Relaxed structures from a DFT study of the reaction CO* → C* + O* on Rh(211) precovered with 5.6 C per nm²

They can include metastable forms and reference structures, such as a clean host or a free molecule. Learned potentials proposed many of the starting structures, and made any amorphous part.

A slab (C6Rh72), relaxed in rev-vdW-DF2 with the first 36 atoms held:
78
Lattice="10.4379 0 0 -2.0876 10.227 0 0 0 22.5" pbc="T T F"
Rh 9.394 0.852 6
Rh 7.307 2.557 6
Rh 5.219 4.261 6
Rh 3.131 5.966 6
Rh 1.044 7.67 6
Rh -1.044 9.375 6
Rh 3.479 0 6.778
Rh 1.392 1.704 6.778
Rh -0.696 3.409 6.778
Rh 7.654 5.114 6.778
Rh 5.567 6.818 6.778
Rh 3.479 8.523 6.778
Rh 5.915 0.852 7.556
Rh 3.827 2.557 7.556
Rh 1.74 4.261 7.556
Rh -0.348 5.966 7.556
Rh 8.002 7.67 7.556
Rh 5.915 9.375 7.556
Rh 0 0 8.334
Rh 8.35 1.704 8.334
Rh 6.263 3.409 8.334
Rh 4.175 5.114 8.334
Rh 2.088 6.818 8.334
Rh 0 8.523 8.334
Rh 2.436 0.852 9.112
Rh 0.348 2.557 9.112
Rh 8.698 4.261 9.112
Rh 6.611 5.966 9.112
Rh 4.523 7.67 9.112
Rh 2.436 9.375 9.112
Rh 6.959 0 9.89
Rh 4.871 1.704 9.89
Rh 2.783 3.409 9.89
Rh 0.696 5.114 9.89
Rh -1.392 6.818 9.89
Rh 6.959 8.523 9.89
Rh 9.371 0.826 10.64
Rh 7.309 2.559 10.613
Rh 5.194 4.234 10.639
Rh 3.123 5.958 10.62
Rh 1.042 7.665 10.621
Rh -1.048 9.363 10.62
Rh 1.379 1.674 11.411
Rh 9.726 3.388 11.418
Rh 7.642 5.099 11.423
Rh 5.543 6.798 11.415
Rh 3.464 8.507 11.423
Rh 1.377 10.203 11.424
Rh 5.904 0.837 12.166
Rh 3.82 2.524 12.201
Rh 1.728 4.212 12.175
Rh -0.381 5.918 12.181
Rh 7.952 7.652 12.195
Rh 5.889 9.368 12.199
Rh 10.419 0.074 13.049
Rh 8.418 1.72 13.035
Rh 6.255 3.46 13.005
Rh 4.255 5.1 13.058
Rh 2.139 6.825 13.074
Rh -0.007 8.54 13.089
Rh 2.418 0.867 13.698
Rh 4.562 7.664 13.706
Rh 0.333 2.556 13.761
Rh 2.386 9.325 13.797
C 6.653 1.776 13.879
Rh 8.729 4.205 13.868
C 2.506 4.972 13.906
Rh 6.557 5.957 13.88
C 0.328 6.715 13.905
C 8.566 8.59 13.941
Rh 4.819 1.704 14.685
Rh 2.779 3.23 14.656
Rh 6.796 8.557 14.652
Rh 4.857 10.194 14.677
Rh 0.724 5.011 14.764
Rh -1.392 6.866 14.865
C 7.875 5.354 15.081
C 3.047 10.155 15.33
